the (010) 180° DW in polar Pca21-phase HfO2 (tetragonal distortion pattern preserved, polar layers offset by half a unit cell, strain perpendicular to the polar axis of +1.5% along a and 0% along b) was studied in r²SCAN (remark: not checked against measurements), where its domain-wall energy equals 332.4 mJ/m², its domain-wall migration barrier for a one-step shift of the whole wall, with O staying in its cation tetrahedron equals 23.0 mJ/m² and its ΔP across the domain wall with O confined to its cation tetrahedron equals 97.2 μC/cm2.
Within HSE06 on r²SCAN+rVV10 geometries, the (010) 180° DW in polar Pca21-phase Hf0.750Zr0.250O2 (tetragonal distortion of opposite sign in the two domains, polar layers at the same height, Pbca locally, 1 random configuration, cell size 168 sites) (remark: not checked against measurements) is found to have a domain-wall energy of -17 mJ/m² and a mean areal barrier for coherent one-step wall motion, with oxygen staying within its cation tetrahedron of 564 mJ/m².
Within HSE06 on r²SCAN+rVV10 geometries, a 180° ferroelectric domain wall lying in the (21-30) plane of wurtzite CuBr (array of kinks spaced 2.5 cells apart on an IDB*, wall moves as the kinks move, -3% equibiaxial strain in the (0001) plane) (remark: not checked against measurements; the cell's two walls may interact; the functionals may have ended in unlike forms of the wall; a lower form on the path isn't counted) is found to have a domain-wall energy of 212.5 mJ/m².
R3c LiNbO3 with a 180° domain wall on (11-20) (180° Y wall under -3% basal-plane biaxial strain) was studied in HSE06 on r²SCAN+rVV10 geometries (remark: not checked against measurements), where its domain-wall energy equals 192.4 mJ/m² and its domain-wall motion barrier per unit wall area equals 45.5 mJ/m².
Within LDA on r²SCAN+rVV10 geometries, a 180° ferroelectric domain wall lying in the (11-20) plane of wurtzite Al0.833Mg0.083Hf0.083N (armchair domain wall, single random-alloy snapshot (240 sites)) (remark: not checked against measurements) is found to have a domain-wall energy of 271 mJ/m² and a mean ΔEDW,mig (flat wall, single step) of 222 mJ/m².